First-principles data

Formula & System & Functional & Remark & Isotropic ³¹P hyperfine coupling a [MHz] & Axial ³¹P hyperfine coupling b (A∥ = a + 2b) [MHz] \\
\hline
cubic gallium phosphide & Vac_Ga-H_i pair, charge 0, spin 1, about C3v symmetry, nucleus: P with 4 Ga at 2.36 to 2.38 Å, 3.91 Å from the atom with the most spin, mean of 6 alike & r2SCAN on HSE06 geometries & the isotropic part lacks core polarization & 17.9 & 8.78 \\
ZB indium phosphide & Vac_P-H_i pair, charge +1, spin 1/2, about Cs symmetry, nucleus: P with 4 In at 2.54 to 2.56 Å, 2.56 Å from the atom with the most spin, mean of 2 alike & HSE06 & this charge is never the stable one; the isotropic part lacks core polarization & 126 & 22.6 \\